Computed values

Task: estimate the r2SCAN result for one S atom captured by the Sc monovacancy in ScAl (Pm-3m, no. 221) (S coordination: 7 Sc + 3 Al, one Al atom shifted from Al site to Sc site).
Answer: nearest S–Sc separation 2.54 Å, nearest S–Al separation 3.26 Å and off-center displacement of S from the vacancy at the nearest ideal Al site 0.50 Å